We ran PBEsol on PbGaY (P-62m) and found that its atomic volume is 24.0 Å³/atom.

When VHfO4 (Pc) (+1.5% (010) biaxial strain) is calculated with PBEsol, the mean density of states in a window of roughly ±0.4 eV centred on EF is 0.345 states/eV per atom, the spin polarisation near the Fermi level is 96.69 %, the largest on-site spin moment is 0.761 μ_B, the total energy per atom referenced to zero strain is 4.440 meV atom⁻¹ and the average of the two in-plane principal stresses (tension taken as positive) is 4.514 GPa.

When Ti2HfSi3C6 (P31m) is calculated with SCAN (remark: doubtful: it includes the strain energy of another functional's geometry), the E_f is -0.22 eV atom⁻¹.

When Ga2PSb (Pmm2) is calculated with PBEsol, the energy relative to the P-4m2 ordering with 33% unlike pairs is -0.043 meV atom⁻¹.

We ran PBE on ScCo2Si2 (I4/mmm) and found that its ρλ along the c-axis is 10.38 10⁻¹⁶ Ω m².

We ran PBE+D3(BJ) on Mo4S5Te3 (Pm) and found that its E_f is -0.68 eV atom⁻¹.

We ran PBE+D3(BJ) on Al2TeSe (R3m) (remark: without LO-TO splitting) and found that its highest-frequency Γ mode without LO–TO splitting is 446 cm-1.

We ran HSE06@PBE on Tl2N2O3S3 (Pm) and found that its computed minimum direct band gap is 1.743 eV.